{"compound": "C6H6 adsorbed on Rh(100)", "method": "rev-vdW-DF2", "remark": "this method missed its lab check on binding energies", "harmonic free energy of adsorption at 10 Pa (200 °C) [eV]": -1.68, "harmonic free energy of adsorption at 10 Pa (300 °C) [eV]": -1.42, "harmonic free energy of adsorption at 10 Pa (400 °C) [eV]": -1.17}
{"compound": "CH3NCH2 on Co/Si-terminated CoSi2(110)", "method": "RPBE//rev-vdW-DF2", "remark": "the same calculation in rev-vdW-DF2 missed its lab check on binding energies", "harmonic free energy of adsorption at 10 Pa (200 °C) [eV]": 0.21, "harmonic free energy of adsorption at 10 Pa (300 °C) [eV]": 0.48, "harmonic free energy of adsorption at 10 Pa (400 °C) [eV]": 0.75}
{"compound": "Al(N(CH3)2)2Cp adsorbed on Al-terminated D023-ZrAl3(110)", "method": "r2SCAN+rVV10//rev-vdW-DF2", "remark": "the same calculation in rev-vdW-DF2 missed its lab check on binding energies", "harmonic free energy of adsorption at 10 Pa (200 °C) [eV]": -1.50, "harmonic free energy of adsorption at 10 Pa (300 °C) [eV]": -1.15, "harmonic free energy of adsorption at 10 Pa (400 °C) [eV]": -0.81}
{"compound": "CH3OH adsorbed on the Si-terminated HfSi(210) surface (b < c < a)", "method": "optB88-vdW//rev-vdW-DF2", "remark": "the same calculation in rev-vdW-DF2 missed its lab check on binding energies", "harmonic free energy of adsorption at 10 Pa (200 °C) [eV]": 0.00, "harmonic free energy of adsorption at 10 Pa (300 °C) [eV]": 0.23, "harmonic free energy of adsorption at 10 Pa (400 °C) [eV]": 0.46}
{"compound": "AlH2(acac) adsorbed on Al/Cu-terminated η2-CuAl(001) (axes b < c < a)", "system": "acac: acetylacetonate", "method": "RPBE//rev-vdW-DF2", "remark": "the same calculation in rev-vdW-DF2 missed its lab check on binding energies", "harmonic free energy of adsorption at 10 Pa (200 °C) [eV]": 0.45, "harmonic free energy of adsorption at 10 Pa (300 °C) [eV]": 0.78, "harmonic free energy of adsorption at 10 Pa (400 °C) [eV]": 1.10}
{"compound": "Pt(111) with adsorbed CH3CH2CH3", "method": "rev-vdW-DF2", "remark": "this method missed its lab check on binding energies", "harmonic free energy of adsorption at 10 Pa (200 °C) [eV]": 0.64, "harmonic free energy of adsorption at 10 Pa (300 °C) [eV]": 0.86, "harmonic free energy of adsorption at 10 Pa (400 °C) [eV]": 1.07}
{"compound": "SiH3CH3 adsorbed on Si-terminated hexagonal MoSi2(10-11)", "method": "rev-vdW-DF2", "remark": "this method missed its lab check on binding energies", "harmonic free energy of adsorption at 10 Pa (200 °C) [eV]": 0.71, "harmonic free energy of adsorption at 10 Pa (300 °C) [eV]": 0.92, "harmonic free energy of adsorption at 10 Pa (400 °C) [eV]": 1.12}
{"compound": "Al(CH3)2Cl adsorbed on Al-terminated Ni2Al3(10-11)", "method": "rev-vdW-DF2", "remark": "this method missed its lab check on binding energies", "harmonic free energy of adsorption at 10 Pa (200 °C) [eV]": -0.34, "harmonic free energy of adsorption at 10 Pa (300 °C) [eV]": -0.06, "harmonic free energy of adsorption at 10 Pa (400 °C) [eV]": 0.22}
{"compound": "AlH2(CH3) on the θ-CuAl2(101) surface terminated by Al and Cu", "method": "r2SCAN+rVV10//rev-vdW-DF2", "remark": "the same calculation in rev-vdW-DF2 missed its lab check on binding energies", "harmonic free energy of adsorption at 10 Pa (200 °C) [eV]": -0.53, "harmonic free energy of adsorption at 10 Pa (300 °C) [eV]": -0.27, "harmonic free energy of adsorption at 10 Pa (400 °C) [eV]": -0.01}
{"compound": "Al(CH3CH(CH2)CH3)2(acac) adsorbed on Al-terminated NiAl(100)", "system": "acac: acetylacetonate", "method": "optB88-vdW//rev-vdW-DF2", "remark": "the same calculation in rev-vdW-DF2 missed its lab check on binding energies", "harmonic free energy of adsorption at 10 Pa (200 °C) [eV]": -1.99, "harmonic free energy of adsorption at 10 Pa (300 °C) [eV]": -1.64, "harmonic free energy of adsorption at 10 Pa (400 °C) [eV]": -1.29}
{"compound": "SiH3I adsorbed on Sc/Si-terminated ScSi(010) (axes c < a < b)", "method": "RPBE//rev-vdW-DF2", "remark": "the same calculation in rev-vdW-DF2 missed its lab check on binding energies; a pose with a barely broken bond is lower; some starts fell apart, so it may be short-lived", "harmonic free energy of adsorption at 10 Pa (200 °C) [eV]": 0.16, "harmonic free energy of adsorption at 10 Pa (300 °C) [eV]": 0.41, "harmonic free energy of adsorption at 10 Pa (400 °C) [eV]": 0.65}
{"compound": "RuCl3 on Al/Ru-terminated RuAl(110)", "method": "r2SCAN+rVV10//rev-vdW-DF2", "remark": "the same calculation in rev-vdW-DF2 missed its lab check on binding energies; some starts fell apart, so it may be short-lived; the slab's lower magnetic state isn't used", "harmonic free energy of adsorption at 10 Pa (200 °C) [eV]": -3.46, "harmonic free energy of adsorption at 10 Pa (300 °C) [eV]": -3.17, "harmonic free energy of adsorption at 10 Pa (400 °C) [eV]": -2.87}